Relaxed structures from a DFT study of Be on Si's site at the 30° Shockley partial in Si (Fd-3m)

They can include metastable forms and reference structures, such as a clean host or a free molecule. Learned potentials proposed many of the starting structures, and made any amorphous part.

The defect in the dipole's cell (BeSi575, charge -2), relaxed in r2SCAN:
576
Lattice="20.5541 -18.8822 0.9265 19.5229 18.8822 -0.7957 0 0 15.3992" pbc="T T T"
Si 11.991 9.036 -0.321
Si 27.569 9.82 -0.263
Si 16.5 5.89 -0.152
Si 25.387 6.666 -0.173
Si 25.363 9.016 -0.184
Si 14.231 9.821 -0.205
Si 14.249 12.188 -0.184
Si 16.552 3.533 -0.086
Si 23.233 3.527 -0.07
Si 23.176 5.88 -0.125
Si 18.726 6.67 -0.124
Si 18.704 9.027 -0.14
Si 20.929 9.807 -0.135
Si 20.935 12.165 -0.107
Si 23.156 12.949 -0.132
Si 16.491 12.968 -0.118
Si 23.189 15.306 -0.066
Si 21.023 2.74 -0.047
Si 16.539 15.33 -0.045
Si 18.787 16.11 -0.019
Si 12.379 -0.412 0.139
Si 18.917 -0.398 0.081
Si 14.551 0.389 0.067
Si 21.123 0.385 0.062
Si 12.422 -2.78 0.265
Si 25.766 -2.746 0.254
Si 28.091 -6.661 0.401
Si 10.288 -6.038 0.435
Si 10.283 -3.729 0.435
Si 30.367 -3.439 0.441
Si 30.317 -5.822 0.499
Si 8.047 -6.73 0.555
Si 5.874 -2.775 0.67
Si 32.589 -2.584 0.79
Si 5.949 -0.393 0.848
Si 3.784 0.408 0.94
Si 39.533 -0.403 1.067
Si 37.336 0.386 1.118
Si 4.061 2.763 1.162
Si 6.329 3.531 1.242
Be 32.807 -0.391 1.272
Si 6.376 5.896 1.318
Si 33.117 3.588 1.43
Si 33.131 5.924 1.479
Si 8.625 6.652 1.516
Si 28.708 6.709 1.612
Si 28.689 9.047 1.632
Si 10.876 9.854 1.575
Si 9.185 -0.625 1.716
Si 10.95 2.695 1.679
Si 30.917 2.812 1.67
Si 13.136 5.883 1.678
Si 26.511 5.89 1.739
Si 15.354 9.035 1.733
Si 13.174 3.519 1.76
Si 26.56 3.536 1.791
Si 19.844 5.881 1.81
Si 15.367 6.672 1.756
Si 22.062 6.663 1.801
Si 22.037 9.016 1.787
Si 17.587 9.816 1.781
Si 24.254 9.797 1.75
Si 24.252 12.147 1.774
Si 17.599 12.177 1.807
Si 19.831 12.957 1.827
Si 24.487 0.387 1.942
Si 17.682 2.744 1.862
Si 24.359 2.742 1.854
Si 19.9 3.526 1.868
Si 19.878 15.315 1.897
Si 22.106 16.107 1.882
Si 15.598 -0.4 2.041
Si 22.28 -0.4 1.977
Si 28.873 -0.349 1.969
Si 11.245 0.368 2.035
Si 17.804 0.391 2.003
Si 17.953 -16.125 2.095
Si 20.177 -15.325 2.078
Si 20.236 -12.967 2.15
Si 20.181 -3.536 2.112
Si 15.725 -2.755 2.127
Si 22.399 -2.753 2.117
Si 15.816 -12.166 2.204
Si 22.464 -12.18 2.166
Si 15.821 -9.817 2.229
Si 22.486 -9.82 2.196
Si 18.035 -9.029 2.191
Si 24.718 -9.039 2.242
Si 18.016 -6.676 2.179
Si 24.712 -6.676 2.221
Si 13.57 -5.908 2.242
Si 20.233 -5.891 2.168
Si 13.527 -3.555 2.191
Si 26.919 -3.519 2.217
Si 30.998 0.532 2.231
Si 11.389 -9.07 2.349
Si 26.942 -5.884 2.297
Si 9.168 -2.885 2.327
Si 29.138 -2.688 2.282
Si 29.202 -9.847 2.4
Si 11.375 -6.732 2.371
Si 31.453 -6.645 2.453
Si 6.942 -5.959 2.5
Si 6.959 -3.619 2.545
Si 33.697 -5.87 2.654
Si 33.707 -3.501 2.672
Si 7.255 0.365 2.696
Si 35.981 -2.746 2.806
Si 2.71 -0.405 2.858
Si 0.518 0.396 2.909
Si 36.231 -0.387 3.038
Si 34.034 0.361 3.006
Si 7.476 2.706 3.15
Si 34.193 2.726 3.306
Si 32.029 6.708 3.421
Si 9.746 3.435 3.535
Si 29.808 3.703 3.536
Si 9.753 5.827 3.475
Si 29.79 6.012 3.548
Si 11.992 9.036 3.528
Si 11.988 6.655 3.575
Si 14.231 9.823 3.647
Si 27.584 9.806 3.585
Si 14.318 2.737 3.727
Si 27.667 2.762 3.718
Si 16.495 5.885 3.698
Si 23.186 5.88 3.723
Si 18.722 6.668 3.726
Si 25.398 6.67 3.672
Si 18.704 9.026 3.708
Si 25.369 9.02 3.664
Si 20.929 9.808 3.714
Si 14.245 12.192 3.66
Si 20.941 12.167 3.74
Si 16.487 12.967 3.734
Si 23.165 12.95 3.715
Si 27.698 0.394 3.843
Si 21.031 2.741 3.801
Si 16.545 3.527 3.766
Si 23.241 3.525 3.776
Si 16.529 15.329 3.797
Si 23.211 15.309 3.778
Si 18.775 16.11 3.835
Si 18.96 -0.396 3.919
Si 25.527 -0.397 3.921
Si 14.439 0.386 3.948
Si 21.165 0.388 3.899
Si 21.269 -16.117 3.994
Si 16.865 -15.324 4.044
Si 23.512 -15.323 4.02
Si 19.058 -2.751 4.026
Si 12.226 -0.429 4.046
Si 16.913 -12.969 4.109
Si 23.573 -12.963 4.094
Si 19.13 -12.176 4.083
Si 19.144 -9.819 4.113
Si 21.367 -9.034 4.117
Si 21.351 -6.678 4.102
Si 16.902 -5.894 4.104
Si 23.576 -5.897 4.13
Si 16.85 -3.541 4.051
Si 23.531 -3.54 4.065
Si 12.415 -2.776 4.122
Si 25.75 -2.745 4.102
Si 25.816 -12.186 4.159
Si 12.508 -9.843 4.245
Si 25.845 -9.818 4.181
Si 14.712 -9.033 4.163
Si 14.692 -6.684 4.155
Si 28.098 -6.653 4.247
Si 28.084 -9.033 4.296
Si 10.244 -5.918 4.292
Si 30.334 -5.824 4.341
Si 10.224 -3.556 4.299
Si 30.352 -3.435 4.272
Si 8.045 -6.73 4.407
Si 5.915 -2.793 4.513
Si 32.636 -2.706 4.627
Si 6.13 -0.43 4.635
Si 3.922 0.39 4.743
Si 30.937 0.605 4.687
Si 33.007 -0.376 4.991
Si 39.483 -0.405 4.956
Si 37.288 0.392 5.006
Si 4.08 2.755 5.001
Si 6.344 3.52 5.075
Si 33.137 3.603 5.243
Si 6.385 5.889 5.158
Si 33.137 5.938 5.324
Si 30.936 2.85 5.373
Si 8.63 6.65 5.361
Si 10.875 9.851 5.425
Si 10.922 2.681 5.544
Si 13.127 5.872 5.531
Si 28.701 6.717 5.508
Si 28.688 9.053 5.508
Si 13.159 3.503 5.614
Si 26.551 3.541 5.638
Si 26.503 5.894 5.597
Si 15.362 6.663 5.607
Si 22.064 6.662 5.646
Si 15.353 9.027 5.58
Si 22.037 9.015 5.635
Si 17.587 9.81 5.629
Si 24.254 9.795 5.599
Si 24.248 12.144 5.628
Si 28.999 -0.349 5.694
Si 17.687 2.745 5.708
Si 24.351 2.743 5.712
Si 19.903 3.527 5.714
Si 19.846 5.882 5.657
Si 17.604 12.172 5.652
Si 19.837 12.955 5.673
Si 19.887 15.313 5.737
Si 22.118 16.107 5.722
Si 15.633 -0.401 5.845
Si 17.83 0.392 5.824
Si 24.443 0.388 5.838
Si 20.175 -15.322 5.935
Si 22.247 -0.401 5.86
Si 17.947 -16.122 5.951
Si 20.232 -12.964 6.002
Si 15.823 -12.161 6.047
Si 22.462 -12.175 6.019
Si 22.486 -9.815 6.046
Si 18.036 -9.028 6.043
Si 18.013 -6.675 6.033
Si 20.23 -5.892 6.021
Si 13.534 -3.558 6.04
Si 20.177 -3.537 5.965
Si 15.731 -2.755 5.968
Si 22.393 -2.755 5.97
Si 11.089 0.348 5.986
Si 15.821 -9.813 6.079
Si 24.72 -9.032 6.093
Si 24.718 -6.669 6.069
Si 13.575 -5.911 6.084
Si 26.952 -5.875 6.143
Si 26.924 -3.506 6.061
Si 29.16 -2.684 6.125
Si 29.203 -9.848 6.248
Si 11.388 -9.072 6.173
Si 11.378 -6.735 6.172
Si 31.446 -6.647 6.309
Si 9.142 -2.875 6.305
Si 6.935 -5.962 6.354
Si 6.941 -3.624 6.424
Si 33.692 -5.885 6.508
Si 33.722 -3.514 6.576
Si 7.091 0.393 6.65
Si 35.988 -2.759 6.667
Si 2.777 -0.405 6.656
Si 0.584 0.396 6.717
Si 36.146 -0.393 6.926
Si 9.141 -0.622 6.96
Si 33.932 0.415 7.024
Si 7.447 2.724 7.02
Si 34.153 2.776 7.162
Si 9.745 5.833 7.329
Si 32.031 6.71 7.271
Si 9.731 3.444 7.391
Si 29.861 3.537 7.378
Si 29.832 5.898 7.39
Si 11.984 6.654 7.426
Si 11.992 9.035 7.377
Si 27.568 9.822 7.437
Si 16.501 5.887 7.546
Si 25.386 6.667 7.526
Si 25.363 9.017 7.516
Si 14.232 9.817 7.492
Si 14.254 12.186 7.51
Si 27.858 0.415 7.635
Si 14.332 2.737 7.573
Si 27.667 2.762 7.559
Si 16.553 3.531 7.613
Si 23.232 3.528 7.629
Si 23.175 5.881 7.576
Si 18.726 6.669 7.575
Si 18.705 9.027 7.558
Si 20.93 9.807 7.564
Si 20.936 12.164 7.592
Si 23.157 12.948 7.567
Si 16.498 12.959 7.579
Si 23.19 15.305 7.633
Si 25.643 -0.394 7.735
Si 21.022 2.74 7.654
Si 16.551 15.319 7.651
Si 18.796 16.107 7.679
Si 21.286 -16.118 7.837
Si 12.38 -0.412 7.839
Si 18.915 -0.398 7.783
Si 14.552 0.389 7.766
Si 21.119 0.385 7.764
Si 16.857 -15.324 7.898
Si 23.526 -15.325 7.861
Si 23.58 -12.965 7.938
Si 19.127 -12.178 7.935
Si 16.841 -3.539 7.904
Si 23.536 -3.534 7.912
Si 19.049 -2.752 7.878
Si 25.763 -2.745 7.95
Si 16.905 -12.966 7.961
Si 25.822 -12.192 8.004
Si 19.144 -9.82 7.963
Si 25.846 -9.822 8.028
Si 14.706 -9.037 8.014
Si 21.368 -9.033 7.968
Si 14.682 -6.687 8.008
Si 21.356 -6.675 7.951
Si 16.892 -5.893 7.956
Si 23.582 -5.893 7.979
Si 12.422 -2.78 7.964
Si 12.493 -9.826 8.095
Si 28.084 -9.036 8.145
Si 28.091 -6.655 8.099
Si 10.288 -6.037 8.135
Si 10.283 -3.729 8.135
Si 30.33 -3.436 8.136
Si 30.326 -5.828 8.199
Si 8.047 -6.729 8.256
Si 5.875 -2.775 8.37
Si 32.604 -2.713 8.516
Si 5.952 -0.393 8.548
Si 3.788 0.408 8.639
Si 39.549 -0.406 8.763
Si 37.357 0.393 8.813
Si 4.062 2.764 8.861
Si 6.33 3.531 8.942
Si 32.829 -0.373 8.973
Si 6.376 5.896 9.017
Si 33.12 3.6 9.135
Si 33.132 5.939 9.18
Si 8.625 6.651 9.216
Si 28.705 6.712 9.312
Si 28.688 9.05 9.333
Si 10.876 9.847 9.275
Si 9.185 -0.625 9.416
Si 10.95 2.694 9.378
Si 30.909 2.868 9.355
Si 13.136 5.881 9.377
Si 26.508 5.892 9.439
Si 15.356 9.031 9.431
Si 13.174 3.518 9.46
Si 26.557 3.538 9.491
Si 19.843 5.882 9.51
Si 15.368 6.669 9.454
Si 22.062 6.663 9.501
Si 22.037 9.017 9.487
Si 17.588 9.813 9.48
Si 24.254 9.798 9.45
Si 24.252 12.147 9.475
Si 17.601 12.173 9.509
Si 19.833 12.955 9.526
Si 28.837 -0.375 9.649
Si 24.485 0.388 9.643
Si 17.682 2.744 9.562
Si 24.356 2.743 9.554
Si 19.9 3.526 9.568
Si 19.881 15.313 9.599
Si 22.108 16.106 9.582
Si 15.597 -0.4 9.741
Si 22.278 -0.4 9.679
Si 11.246 0.367 9.735
Si 17.802 0.391 9.705
Si 17.959 -16.12 9.795
Si 20.185 -15.323 9.777
Si 20.237 -12.966 9.849
Si 20.18 -3.536 9.812
Si 15.725 -2.755 9.827
Si 22.398 -2.754 9.817
Si 15.82 -12.163 9.904
Si 22.466 -12.18 9.866
Si 15.82 -9.814 9.929
Si 22.486 -9.82 9.895
Si 18.036 -9.029 9.891
Si 24.719 -9.039 9.942
Si 18.015 -6.676 9.878
Si 24.711 -6.676 9.92
Si 13.57 -5.908 9.942
Si 20.233 -5.891 9.868
Si 13.527 -3.554 9.891
Si 26.908 -3.522 9.917
Si 11.388 -9.069 10.049
Si 26.943 -5.886 9.998
Si 9.168 -2.885 10.027
Si 29.134 -2.703 10.001
Si 30.903 0.608 9.972
Si 29.201 -9.848 10.1
Si 11.374 -6.731 10.071
Si 31.451 -6.651 10.16
Si 6.941 -5.958 10.2
Si 6.959 -3.619 10.246
Si 33.701 -5.897 10.356
Si 33.737 -3.531 10.433
Si 7.256 0.365 10.397
Si 36.009 -2.77 10.513
Si 2.715 -0.406 10.557
Si 0.524 0.396 10.61
Si 36.29 -0.414 10.736
Si 34.118 0.371 10.831
Si 7.476 2.706 10.85
Si 34.196 2.753 11.014
Si 32.032 6.708 11.128
Si 9.746 3.434 11.234
Si 9.752 5.826 11.175
Si 29.791 6.016 11.248
Si 11.992 9.033 11.23
Si 29.804 3.706 11.254
Si 11.987 6.652 11.275
Si 14.231 9.816 11.343
Si 27.584 9.806 11.287
Si 14.318 2.737 11.427
Si 27.661 2.765 11.419
Si 16.494 5.886 11.398
Si 23.185 5.88 11.423
Si 18.721 6.668 11.426
Si 25.397 6.67 11.373
Si 18.704 9.026 11.409
Si 25.369 9.021 11.365
Si 20.929 9.809 11.414
Si 14.248 12.183 11.37
Si 20.941 12.167 11.441
Si 16.49 12.961 11.436
Si 23.165 12.95 11.415
Si 21.031 2.742 11.501
Si 16.545 3.527 11.466
Si 23.241 3.526 11.478
Si 16.534 15.321 11.522
Si 23.211 15.309 11.479
Si 18.778 16.107 11.537
Si 18.96 -0.396 11.62
Si 25.535 -0.397 11.618
Si 14.438 0.386 11.648
Si 21.165 0.388 11.601
Si 27.712 0.397 11.553
Si 21.271 -16.117 11.696
Si 16.88 -15.323 11.748
Si 23.514 -15.323 11.72
Si 19.058 -2.75 11.726
Si 12.226 -0.429 11.746
Si 16.914 -12.966 11.812
Si 23.574 -12.963 11.794
Si 19.133 -12.177 11.784
Si 19.144 -9.819 11.813
Si 21.367 -9.035 11.817
Si 21.351 -6.677 11.802
Si 16.902 -5.894 11.804
Si 23.577 -5.897 11.83
Si 16.85 -3.541 11.751
Si 23.529 -3.54 11.764
Si 12.414 -2.776 11.822
Si 25.75 -2.746 11.807
Si 25.816 -12.186 11.859
Si 12.508 -9.842 11.945
Si 25.844 -9.818 11.881
Si 14.712 -9.033 11.864
Si 14.692 -6.683 11.855
Si 28.084 -9.035 11.997
Si 28.096 -6.654 11.95
Si 10.244 -5.917 11.992
Si 30.334 -5.831 12.048
Si 10.224 -3.556 11.999
Si 30.354 -3.441 11.989
Si 8.045 -6.729 12.107
Si 5.915 -2.793 12.213
Si 6.129 -0.43 12.335
Si 32.64 -2.72 12.362
Si 3.921 0.39 12.444
Si 30.966 0.595 12.427
Si 39.485 -0.406 12.652
Si 37.291 0.387 12.731
Si 4.08 2.755 12.701
Si 33.032 -0.393 12.763
Si 6.343 3.519 12.775
Si 6.384 5.888 12.858
Si 33.146 3.593 12.974
Si 33.14 5.932 13.028
Si 30.941 2.85 13.085
Si 8.629 6.648 13.061
Si 10.873 9.849 13.126
Si 10.922 2.681 13.244
Si 13.126 5.872 13.232
Si 28.704 6.712 13.214
Si 28.689 9.05 13.207
Si 13.158 3.504 13.314
Si 26.552 3.541 13.346
Si 26.505 5.894 13.296
Si 15.361 6.665 13.307
Si 22.064 6.662 13.347
Si 15.352 9.028 13.283
Si 22.036 9.016 13.335
Si 17.587 9.811 13.331
Si 24.253 9.795 13.3
Si 24.247 12.144 13.329
Si 29.007 -0.36 13.405
Si 17.686 2.745 13.408
Si 24.353 2.743 13.412
Si 19.903 3.527 13.415
Si 19.846 5.882 13.357
Si 17.603 12.172 13.358
Si 19.835 12.955 13.374
Si 19.886 15.314 13.443
Si 22.116 16.107 13.422
Si 15.633 -0.401 13.545
Si 17.829 0.392 13.524
Si 24.454 0.388 13.541
Si 20.174 -15.323 13.635
Si 22.255 -0.401 13.557
Si 17.947 -16.124 13.661
Si 20.232 -12.965 13.703
Si 22.461 -12.175 13.719
Si 22.486 -9.815 13.746
Si 18.036 -9.029 13.743
Si 18.014 -6.675 13.732
Si 20.231 -5.892 13.721
Si 13.534 -3.558 13.74
Si 20.178 -3.537 13.664
Si 15.731 -2.755 13.668
Si 22.395 -2.755 13.671
Si 11.088 0.349 13.686
Si 15.824 -12.162 13.752
Si 15.821 -9.813 13.779
Si 24.719 -9.033 13.794
Si 24.718 -6.669 13.77
Si 13.575 -5.911 13.784
Si 26.951 -5.876 13.846
Si 26.928 -3.506 13.763
Si 29.166 -2.695 13.847
Si 29.201 -9.851 13.949
Si 11.389 -9.072 13.874
Si 11.378 -6.735 13.871
Si 31.445 -6.652 14.017
Si 9.142 -2.875 14.005
Si 6.935 -5.961 14.054
Si 6.941 -3.623 14.124
Si 33.691 -5.888 14.208
Si 33.702 -3.53 14.325
Si 35.969 -2.753 14.372
Si 2.771 -0.405 14.355
Si 0.576 0.394 14.422
Si 7.09 0.394 14.35
Si 36.109 -0.382 14.626
Si 9.14 -0.622 14.66
Si 7.446 2.725 14.72
Si 33.887 0.355 14.862
Si 34.162 2.723 14.871
Si 9.745 5.833 15.029
Si 32.033 6.708 14.975
Si 9.731 3.444 15.091
Si 29.872 3.525 15.103
Si 29.838 5.887 15.092
Si 11.983 6.655 15.127
Si 14.332 2.737 15.273
Si 27.675 2.758 15.261
Si 25.657 -0.394 15.436
Si 27.875 0.413 15.355
Si 21.282 -16.119 15.54
Si 16.844 -15.326 15.601
Si 23.523 -15.327 15.561
Si 23.578 -12.967 15.638
Si 19.126 -12.176 15.636
Si 16.841 -3.539 15.603
Si 23.54 -3.533 15.612
Si 19.05 -2.752 15.578
Si 16.907 -12.97 15.664
Si 25.819 -12.195 15.703
Si 19.145 -9.819 15.663
Si 25.844 -9.826 15.728
Si 14.706 -9.038 15.715
Si 21.369 -9.032 15.668
Si 14.682 -6.688 15.707
Si 21.357 -6.675 15.651
Si 16.892 -5.893 15.656
Si 23.583 -5.891 15.679
Si 12.493 -9.828 15.794
Si 28.08 -9.04 15.846
